r2SCAN+rVV10 predicts that Hg4Ga2Te6IBr in Cm has a magnetic moment per atom of 0.00 μ_B/atom.
r²SCAN predicts that Fe7Co2 in P-3m1 has an E_f of -0.11 eV atom⁻¹.